Simulation summary

Calculations on InAl$_5$P$_6$ (C222, #21) with WC yield a calculated band gap of 1.49 eV. With vdW-DF-cx, we obtain for Li$_2$ZnBr$_3$Cl (Cm, #8) a calculated band gap of 3.67 eV. With r2SCAN, we obtain for LiZnAs (P63mc) a calculated band gap of 1.10 eV. As measured, LiZnAs (F-43m) has a band gap of 1.5 eV (direct). With PBEsol, we obtain for CaPd2Sn (R-3m) (+1.5% uniaxial strain along [1-100]) a calculated band gap of 0.00 eV. Calculations on La$_4$SnSe$_3$ (I4/mmm, #139) (uniaxially strained by +1.6% along [100]) with SG4 yield a calculated band gap of 0.00 eV. Calculations on YPdAs (F$\bar{4}$3m, #216) (in the unit cell of YPdSb) with M06 yield a calculated band gap of 0.88 eV. With r2SCAN, we obtain for ordered Sn$_{0.25}$Si$_{0.75}$ (Pmma, #51) a calculated band gap of 0.00 eV. With HSE06, we obtain for elpasolite Cs$_2$KInF$_6$ (Fm$\bar{3}$m, #225) a calculated band gap of 7.71 eV. Calculations on Ga2AlP3 (P3m1) (+2% biaxial strain in the (0001) plane) with r2SCAN yield a calculated band gap of 1.78 eV. With r2SCAN+rVV10, we obtain for L12 Ni3Co (Pm-3m) a calculated band gap of 0.00 eV. Calculations on Mg$_2$ZnO$_3$ (I4/mmm, #139) (uniaxially strained by -2.4% along [110]) with evGW0@PBEsol (remark: doubtful: differences from other cells or methods may come from unequal k-meshes, smearings or other settings) yield a calculated band gap of 4.91 eV. With HSE06, we obtain for MnSe (Cmc21) a calculated band gap of 3.19 eV. In experiments on MnSe (NaCl type, Fm-3m), the band gap is 2.5 eV. Calculations on NiRe$_2$O$_8$ (P$\bar{3}$m1, #164) ((0001) plane strained biaxially by +3%, remaining dimensions unchanged) with evGW@r2SCAN yield a calculated band gap of 6.56 eV. With HSE06, we obtain for TiIrRuCu (Pmmm, #47) a calculated band gap of 0.00 eV. With optB88-vdW, we obtain for Y4GaAs5 (Imm2) a calculated band gap of 1.15 eV. Calculations on NbRu2Mn (Fm-3m) with PBEsol yield a calculated band gap of 0.00 eV. Calculations on wurtzite BeSe (P6$_3$mc, #186) with HSE06+D3(BJ) yield a calculated band gap of 4.09 eV. Experimentally, BeSe (F-43m) has a band gap of 4.2 eV. Calculations on Ti$_6$In$_2$P (P$\bar{6}$2m, #189) with HSE06 yield a calculated band gap of 0.00 eV. Calculations on ordered Hg$_{0.4}$Cd$_{0.6}$S (R3m, #160) with HSEsol yield a calculated band gap of 1.19 eV. Calculations on ordered Mg$_{0.8}$Zn$_{0.2}$S$_{0.4}$Se$_{0.6}$ (Imm2, #44) with HSE06 yield a calculated band gap of 3.60 eV. With PBEsol, we obtain for GaAl$_5$P$_6$ (C222, #21) a calculated band gap of 1.46 eV. Calculations on LiNbO3-type ZnGeO$_3$ with SCAN0 yield a calculated band gap of 4.76 eV. With r2SCAN+D3(BJ)-ATM, we obtain for O (P4$_2$/mnm, #136) (external pressure of 3 GPa) a calculated band gap of 1.20 eV. With HSE06, we obtain for SrFePtP$_2$ (I$\bar{4}$m2, #119) a calculated band gap of 0.00 eV.